Simulation summary

Crystal & Space group & System & Functional & Remark & Result \\
\hline
HfO2 & - & film, in (110) orientation,, ca. 11 Å thick, outermost oxygen exchanged for selenium & DFT-PBEsol & doubtful & density of states within about 0.2 eV of the Fermi level 0.300 states/eV per atom \\
W2STe3 & Pm & sheet, 1 layer & DFT (LDA) & - & density of states within about 0.2 eV of the Fermi level 0.234 states/eV per atom \\
Pd2AsTe & - & film, in (11-20) orientation,, thickness ≈ 8 Å & DFT-PBEsol & - & density of states within about 0.2 eV of the Fermi level 0.469 states/eV per atom \\
Ta5Ru & C2/m, No. 12 & - & DFT-PBEsol & - & density of states within about 0.2 eV of the Fermi level 0.679 states/eV per atom \\
CoPtNiAl (11-20) surface & R3m, No. 160 & t_film = 5.4 Å & DFT-r2SCAN & - & density of states within about 0.2 eV of the Fermi level 0.648 states/eV per atom; spin polarisation near the Fermi level -55.78 %; largest spin moment on one atom 1.843 μB \\
PtPd3Bi8 (0001) surface & R-3, No. 148 & t_film = 11.7 Å & MS-PBEl & - & density of states within about 0.2 eV of the Fermi level 0.445 states/eV per atom \\
VHf2TaC4 (11-20) surface & R-3m, No. 166 & t_film = 6.3 Å & DFT-HSE06 & - & density of states within about 0.2 eV of the Fermi level 0.242 states/eV per atom \\
FeAl (110) surface & Imma, No. 74 & t_film = 9.6 Å & r2SCAN+rVV10 & - & density of states within about 0.2 eV of the Fermi level 0.548 states/eV per atom; spin polarisation near the Fermi level -33.71 %; largest spin moment on one atom 2.936 μB \\
Hf3Ru2Pd & - & film, in (101) orientation,, thickness ≈ 12 Å, indexed as {310} in the underlying cubic cell, Co substituted for the outermost Ru & DFT-r2SCAN & - & density of states within about 0.2 eV of the Fermi level 0.603 states/eV per atom; spin polarisation near the Fermi level 17.94 %; largest spin moment on one atom 1.387 μB \\
TaNbMoMn (110) surface & F-43m, No. 216 & t_film = 8.8 Å & DFT-r2SCAN & - & density of states within about 0.2 eV of the Fermi level 0.865 states/eV per atom \\
Hf3Au5 & P4/mmm, No. 123 & - & TM & - & density of states within about 0.2 eV of the Fermi level 0.558 states/eV per atom \\
Mo4Cr5 & I4/mmm & - & DFT-r2SCAN & - & density of states within about 0.2 eV of the Fermi level 0.613 states/eV per atom \\
TaNb6Co6 & R-3m & (10-11) surface, 4.2 Å film & DFT-r2SCAN & - & density of states within about 0.2 eV of the Fermi level 0.776 states/eV per atom; spin polarisation near the Fermi level -11.28 %; largest spin moment on one atom 1.701 μB \\
MoIr2 & - & film, in (001) orientation,, approximately 11 Å in thickness, {0001}-oriented in the parent hexagonal frame, nickel in place of the outermost iridium & DFT-PBEsol & - & density of states within about 0.2 eV of the Fermi level 0.976 states/eV per atom \\
ZrIrPdAl (110) surface & F-43m, No. 216 & t_film = 6.7 Å & DFT-r2SCAN & - & density of states within about 0.2 eV of the Fermi level 0.536 states/eV per atom \\
BaPtAuBi2 & P21/m & - & DFT-HSE06 & - & density of states within about 0.2 eV of the Fermi level 0.331 states/eV per atom \\
Mg3La4Ge & P4/mmm, No. 123 & - & DFT-PBEsol & - & density of states within about 0.2 eV of the Fermi level 0.954 states/eV per atom; shear modulus (Hill average) 22.99 GPa; Young's modulus (Hill average) 58.18 GPa; elastic constant C11 65.29 GPa; elastic constant C12 36.26 GPa; elastic constant C13 31.24 GPa \\
LiNi2Si (110) surface & Fm-3m, No. 225 & t_film = 5.8 Å & r2SCAN+rVV10 & - & density of states within about 0.2 eV of the Fermi level 0.498 states/eV per atom \\
fcc Ag (311) surface & - & t_film = 12.2 Å & DFT (LDA) & - & density of states within about 0.2 eV of the Fermi level 0.258 states/eV per atom \\
NbRuGe (11-20) surface & P-6m2, No. 187 & t_film = 8.5 Å & DFT-PBEsol & - & density of states within about 0.2 eV of the Fermi level 0.889 states/eV per atom \\
ZrAgAl & P-62m, No. 189 & - & optPBE-vdW & - & density of states within about 0.2 eV of the Fermi level 0.429 states/eV per atom \\
MgYbGa4 (11-20) surface & P-6m2, No. 187 & t_film = 8.7 Å & DFT-HSE06 & - & density of states within about 0.2 eV of the Fermi level 0.344 states/eV per atom \\
PdPtGe (100) surface & P4/nmm, No. 129 & t_film = 7.7 Å & r2SCAN+SOC & - & density of states within about 0.2 eV of the Fermi level 0.396 states/eV per atom \\
Ag2Cu3 & P4/nmm & (110) surface, 8.1 Å film & DFT-r2SCAN & - & density of states within about 0.2 eV of the Fermi level 0.288 states/eV per atom \\